Computed values

gaseous LaCp, name: (cyclopentadienyl)lanthanum
functional: G0W0@ωB97X-D3(BJ)//ωB97X-D3(BJ)
remark: not checked against measurements; a ground state's spin is unsure; spin-contaminated
binding energy of occupied level 1 counted down from the HOMO, degenerate levels counted once: 5.0 eV
binding energy of occupied level 2 counted down from the HOMO, degenerate levels counted once: 8.8 eV
binding energy of occupied level 3 counted down from the HOMO, degenerate levels counted once: 12.7 eV
binding energy of occupied level 4 counted down from the HOMO, degenerate levels counted once: 13.0 eV
binding energy of occupied level 5 counted down from the HOMO, degenerate levels counted once: 13.6 eV
binding energy of occupied level 6 counted down from the HOMO, degenerate levels counted once: 17.4 eV

gaseous SiBr4, name: silicon tetrabromide
functional: G0W0@ωB97X-D3(BJ)//ωB97X-D3(BJ)
binding energy of occupied level 1 counted down from the HOMO, degenerate levels counted once: 10.9 eV
binding energy of occupied level 2 counted down from the HOMO, degenerate levels counted once: 11.6 eV
binding energy of occupied level 3 counted down from the HOMO, degenerate levels counted once: 12.1 eV
binding energy of occupied level 4 counted down from the HOMO, degenerate levels counted once: 14.1 eV
binding energy of occupied level 5 counted down from the HOMO, degenerate levels counted once: 17.5 eV

gaseous LaH(OiPr)2, name: hydridodiisopropoxolanthanum
functional: G0W0@ωB97X-D3(BJ)//ωB97X-D3(BJ)
remark: not checked against measurements
binding energy of occupied level 1 counted down from the HOMO, degenerate levels counted once: 8.2 eV
binding energy of occupied level 2 counted down from the HOMO, degenerate levels counted once: 9.7 eV
binding energy of occupied level 3 counted down from the HOMO, degenerate levels counted once: 12.5 eV
binding energy of occupied level 4 counted down from the HOMO, degenerate levels counted once: 12.8 eV
binding energy of occupied level 5 counted down from the HOMO, degenerate levels counted once: 12.9 eV
binding energy of occupied level 6 counted down from the HOMO, degenerate levels counted once: 13.6 eV

gaseous SiEt(OMe)3, name: ethyltrimethoxysilane
functional: G0W0@ωB97X-D3(BJ)//ωB97X-D3(BJ)
binding energy of occupied level 1 counted down from the HOMO, degenerate levels counted once: 10.4 eV
binding energy of occupied level 2 counted down from the HOMO, degenerate levels counted once: 10.9 eV
binding energy of occupied level 3 counted down from the HOMO, degenerate levels counted once: 11.4 eV
binding energy of occupied level 4 counted down from the HOMO, degenerate levels counted once: 11.7 eV
binding energy of occupied level 5 counted down from the HOMO, degenerate levels counted once: 12.1 eV
binding energy of occupied level 6 counted down from the HOMO, degenerate levels counted once: 12.6 eV

gaseous Ru(CO)4(N2), name: tetracarbonyl(dinitrogen)ruthenium
functional: G0W0@ωB97X-D3(BJ)//ωB97X-D3(BJ)
remark: not checked against measurements
binding energy of occupied level 1 counted down from the HOMO, degenerate levels counted once: 8.3 eV
binding energy of occupied level 2 counted down from the HOMO, degenerate levels counted once: 10.1 eV
binding energy of occupied level 3 counted down from the HOMO, degenerate levels counted once: 15.1 eV
binding energy of occupied level 4 counted down from the HOMO, degenerate levels counted once: 15.8 eV
binding energy of occupied level 5 counted down from the HOMO, degenerate levels counted once: 16.3 eV
binding energy of occupied level 6 counted down from the HOMO, degenerate levels counted once: 16.9 eV

gaseous PH2(OMe), name: methoxyphosphine
functional: G0W0@ωB97X-D3(BJ)//ωB97X-D3(BJ)
binding energy of occupied level 1 counted down from the HOMO, degenerate levels counted once: 10.1 eV
binding energy of occupied level 2 counted down from the HOMO, degenerate levels counted once: 11.2 eV
binding energy of occupied level 3 counted down from the HOMO, degenerate levels counted once: 12.5 eV
binding energy of occupied level 4 counted down from the HOMO, degenerate levels counted once: 13.8 eV
binding energy of occupied level 5 counted down from the HOMO, degenerate levels counted once: 16.0 eV
binding energy of occupied level 6 counted down from the HOMO, degenerate levels counted once: 16.4 eV

gaseous CH2FO, name: fluoromethoxy radical
functional: G0W0@ωB97X-D3(BJ)//ωB97X-D3(BJ)
remark: not checked against measurements
binding energy of occupied level 1 counted down from the HOMO, degenerate levels counted once: 12.5 eV
binding energy of occupied level 2 counted down from the HOMO, degenerate levels counted once: 13.0 eV
binding energy of occupied level 3 counted down from the HOMO, degenerate levels counted once: 13.3 eV
binding energy of occupied level 4 counted down from the HOMO, degenerate levels counted once: 14.2 eV
binding energy of occupied level 5 counted down from the HOMO, degenerate levels counted once: 14.7 eV
binding energy of occupied level 6 counted down from the HOMO, degenerate levels counted once: 15.4 eV

gaseous NbBr4, name: niobium tetrabromide
functional: G0W0@ωB97X-D3(BJ)//ωB97X-D3(BJ)
remark: not checked against measurements
binding energy of occupied level 1 counted down from the HOMO, degenerate levels counted once: 7.8 eV
binding energy of occupied level 2 counted down from the HOMO, degenerate levels counted once: 10.9 eV
binding energy of occupied level 3 counted down from the HOMO, degenerate levels counted once: 11.7 eV
binding energy of occupied level 4 counted down from the HOMO, degenerate levels counted once: 11.9 eV
binding energy of occupied level 5 counted down from the HOMO, degenerate levels counted once: 12.4 eV
binding energy of occupied level 6 counted down from the HOMO, degenerate levels counted once: 12.6 eV

gaseous WF5(NiPr2), name: (diisopropylamido)pentafluorotungsten
functional: G0W0@ωB97X-D3(BJ)//ωB97X-D3(BJ)
remark: not checked against measurements
binding energy of occupied level 1 counted down from the HOMO, degenerate levels counted once: 10.1 eV
binding energy of occupied level 2 counted down from the HOMO, degenerate levels counted once: 12.0 eV
binding energy of occupied level 3 counted down from the HOMO, degenerate levels counted once: 12.6 eV
binding energy of occupied level 4 counted down from the HOMO, degenerate levels counted once: 12.9 eV
binding energy of occupied level 5 counted down from the HOMO, degenerate levels counted once: 13.5 eV
binding energy of occupied level 6 counted down from the HOMO, degenerate levels counted once: 13.8 eV

gaseous CH2ClCH2Cl, name: 1,2-dichloroethane
functional: G0W0@ωB97X-D3(BJ)//ωB97X-D3(BJ)
binding energy of occupied level 1 counted down from the HOMO, degenerate levels counted once: 11.5 eV
binding energy of occupied level 2 counted down from the HOMO, degenerate levels counted once: 11.7 eV
binding energy of occupied level 3 counted down from the HOMO, degenerate levels counted once: 12.0 eV
binding energy of occupied level 4 counted down from the HOMO, degenerate levels counted once: 13.9 eV
binding energy of occupied level 5 counted down from the HOMO, degenerate levels counted once: 14.7 eV
binding energy of occupied level 6 counted down from the HOMO, degenerate levels counted once: 15.4 eV

gaseous InH2(OMe), name: dihydrido(methoxo)indium
functional: G0W0@ωB97X-D3(BJ)//ωB97X-D3(BJ)
binding energy of occupied level 1 counted down from the HOMO, degenerate levels counted once: 9.9 eV

gaseous C6H5Br, name: bromobenzene
functional: G0W0@ωB97X-D3(BJ)//ωB97X-D3(BJ)
binding energy of occupied level 1 counted down from the HOMO, degenerate levels counted once: 9.1 eV
binding energy of occupied level 2 counted down from the HOMO, degenerate levels counted once: 9.6 eV
binding energy of occupied level 3 counted down from the HOMO, degenerate levels counted once: 10.7 eV
binding energy of occupied level 4 counted down from the HOMO, degenerate levels counted once: 11.3 eV
binding energy of occupied level 5 counted down from the HOMO, degenerate levels counted once: 12.4 eV
binding energy of occupied level 6 counted down from the HOMO, degenerate levels counted once: 12.8 eV